Computed values

[r2SCAN0] rhombohedral NiPbF6 [R-3, No. 148]: total magnetic moment per atom = 0.2 μB/atom